Computed values

CuSbOS [No. 129] / HSE / calculated E_g 1.06 eV
FeTe₂O₅Cl [No. 14] / r2SCAN+U+rVV10 / calculated E_g 2.43 eV
KBe₄P₃ [No. 123] / HSE / calculated E_g 1.32 eV
Mn₂FeWO₆ [No. 1] / GW (G0W0@HSE06) / calculated E_g 2.08 eV